First-principles data

We ran r²SCAN+rVV10 on Cs2PuO2Br4 [C2/m] and found that its local magnetic moment on Pu is 1.64 Bohr magnetons and its local magnetic moment on O is -0.10 Bohr magnetons.

When Co2Al [P-3m1] is calculated with r2SCAN meta-GGA, the local magnetic moment on Al is -0.05 Bohr magnetons.

We ran r2SCAN meta-GGA on MgFe3Al9 [C2/m] and found that its local magnetic moment on Mg is -0.07 Bohr magnetons.

When Na2MnAuBr6 [P1] is calculated with r²SCAN+U+rVV10, the local magnetic moment on Mn is 4.15 Bohr magnetons and the local magnetic moment on Au is -0.09 Bohr magnetons.

When K3Sc2PaTe6 [C2/m] is calculated with r²SCAN+rVV10, the local magnetic moment on Sc is 0.18 Bohr magnetons and the local magnetic moment on Pa is 1.30 Bohr magnetons.

When Ag2CuNiO4 [P2/m] is calculated with r²SCAN+U, the local magnetic moment on Cu is 0.98 Bohr magnetons and the local magnetic moment on Ni is -1.26 Bohr magnetons.

We ran r2SCAN meta-GGA on V4FeRh4 [I4/mmm] and found that its local magnetic moment on V is 0.79 Bohr magnetons, its local magnetic moment on Fe is -2.58 Bohr magnetons and its local magnetic moment on Rh is -0.07 Bohr magnetons.

We ran r²SCAN+U+rVV10 on K2MnCl5 [I4mm] and found that its local magnetic moment on Mn is 3.72 Bohr magnetons.

We ran r²SCAN+U on LiTl2MnF6 [I4/mmm] and found that its local magnetic moment on Mn is 3.31 Bohr magnetons.

We ran r2SCAN meta-GGA on Mn2Pt9Au [P4/mmm] and found that its local magnetic moment on Mn is 4.06 Bohr magnetons.

We ran r²SCAN+U on Mg2V3O8 [P63mc] and found that its local magnetic moment on V is 0.81 Bohr magnetons.

When CaVMnP2 [I-4m2] is calculated with r2SCAN meta-GGA, the local magnetic moment on V is -1.33 Bohr magnetons, the local magnetic moment on Mn is 3.33 Bohr magnetons and the local magnetic moment on P is 0.03 Bohr magnetons.

We ran r2SCAN meta-GGA on Rb2CmF6 [P-62m] and found that its Cm magnetic moment is 5.62 Bohr magnetons.

We ran r2SCAN meta-GGA on Sc6InAl [P4/mmm] and found that its local magnetic moment on In is -0.07 Bohr magnetons and its local magnetic moment on Al is -0.06 Bohr magnetons.

We ran r2SCAN meta-GGA on ThCo5 [P6/mmm] and found that its local magnetic moment on Th is -0.31 Bohr magnetons.

We ran r²SCAN+U on Rb5Pu2F12 [C2/m] and found that its local magnetic moment on Pu is 3.99 Bohr magnetons.

We ran r2SCAN meta-GGA on Rb2EuF4 [I4/mmm] and found that its local magnetic moment on Eu is 6.65 Bohr magnetons.

We ran r2SCAN meta-GGA on CeCr2Si2C [P4/mmm] and found that its local magnetic moment on Ce is 0.34 Bohr magnetons, its local magnetic moment on Cr is 1.48 Bohr magnetons, its local magnetic moment on Si is -0.07 Bohr magnetons and its local magnetic moment on C is -0.21 Bohr magnetons.

We ran r²SCAN+rVV10 on MgUCl6 [C2/m] and found that its local magnetic moment on U is 1.87 Bohr magnetons.

When MoFe5 [F-43m] is calculated with r2SCAN meta-GGA, the local magnetic moment on Mo is -0.96 Bohr magnetons.

We ran r2SCAN meta-GGA on W2CrRh9 [P4/mmm] and found that its local magnetic moment on W is 0.07 Bohr magnetons and its local magnetic moment on Cr is 3.00 Bohr magnetons.

We ran r²SCAN+rVV10 on C26H24CoN10O4S4 [P-1] and found that its local magnetic moment on Co is 2.58 Bohr magnetons.

When Mg2ZrNi9 [R-3m] is calculated with r2SCAN meta-GGA, the local magnetic moment on Zr is -0.09 Bohr magnetons.

We ran r2SCAN meta-GGA on ZrNi6Ga6 [Immm] and found that its local magnetic moment on Zr is 0.04 Bohr magnetons.

When Cs2CeInBr6 [Pmmn] is calculated with r²SCAN+U, the local magnetic moment on Ce is 1.01 Bohr magnetons.

We ran r2SCAN meta-GGA on Ti3VGe2C2 [P3m1] and found that its local magnetic moment on V is 0.42 Bohr magnetons.

When Cs2VO(P2O7) [Pnma] is calculated with r²SCAN+U, the local magnetic moment on V is 0.71 Bohr magnetons.

We ran r2SCAN meta-GGA on UAmS3 [Pnma] and found that its local magnetic moment on U is 2.19 Bohr magnetons and its local magnetic moment on Am is 6.21 Bohr magnetons.

When VHBr4 [C2/c] is calculated with r²SCAN+U+rVV10, the local magnetic moment on V is 1.86 Bohr magnetons.

When NiCr11S16 [P-1] is calculated with r2SCAN meta-GGA, the local magnetic moment on Ni is -1.16 Bohr magnetons.

We ran r²SCAN+rVV10 on Rb3CuBr5 [Ibam] and found that its local magnetic moment on Cu is 0.52 Bohr magnetons.

When CsScCrCl6 [C2] is calculated with r²SCAN+U+rVV10, the local magnetic moment on Cr is 3.45 Bohr magnetons.